Simulation summary

crystal & space group & method & result \\
\hline
Ba3CaTe4 & Cmmm & r2SCAN+rVV10 & ΔE$_{hull}$ 35 meV/atom; atomization energy per atom 4.40 eV per atom; calculated density 4.95 g/cm3; formation energy with SOC -2.025 eV per atom \\
HfNiCuSi2 & I-4m2 & r2SCAN meta-GGA & L* value 76; CIELAB a* 1; b* (CIELAB color) 3; CIE 1976 a,b chroma 3 \\
Cu$_9$In$_2$La$_3$ & Immm & r2SCAN meta-GGA & unscreened free-carrier plasma energy ħω_p 3.44 eV; minimum unscreened ħω_p over polarizations 3.20 eV; lowest volume plasmon energy E$_p$ 12.33 eV; negative of the ratio of the real to the imaginary part of the permittivity at 633 nm 0.48; solar absorptance of an opaque sample 36 %; visible light transmittance of a 10 nm film 28 % \\
Ni$_2$Y$_2$Zn & C2/c & r2SCAN meta-GGA & L* value 80; CIELAB a* 2; b* (CIELAB color) 1; CIE 1976 a,b chroma 2 \\
CGeNb$_2$ MAX phase & - & r2SCAN meta-GGA & ΔH$_f$ -0.6 eV per atom \\
Na2PbHfCl8 & P2/m & r2SCAN+rVV10 & volume per atom 27 Å3/atom \\
LiCa2MnH6 & Fm-3m & r2SCAN meta-GGA & number of 3d electrons per manganese atom in filled states 6.4; Mn 3d-band center vs. VBM (occupied states) -0.54 eV; number of 1s electrons per hydrogen atom in filled states 1.5; H 1s-band center vs. VBM (occupied states) -4.55 eV \\
GeLa$_3$Pt & Pnma & r2SCAN meta-GGA & total m$_s$ (with SOC) 0.69 μB per formula unit \\
MnO$_9$V$_3$ & C2/c & r2SCAN+U & m$_h$* (∥ c) 1.7 m_0; b-axis hole effective mass 3.5 m_0 \\
CaBePH & P3m1 & HSE06 hybrid DFT & computed VBM–CBM gap 1.8 eV \\
Cl$_2$Cs$_2$I$_2$Pd & Pmm2 & r2SCAN+rVV10 & energy separation ΔE to the next valence band 0.00 eV \\
N$_2$Sc$_9$Sn$_3$ & P$\bar{3}$m1 & r2SCAN meta-GGA & Sc 3d partial density of states at the Fermi level per eV per Sc atom 0.88; Sn 5s partial density of states at the Fermi level per eV per Sn atom 0.004; Sn 5p partial density of states at the Fermi level per eV per Sn atom 0.087; N 2p partial density of states at the Fermi level per eV per N atom 0.043 \\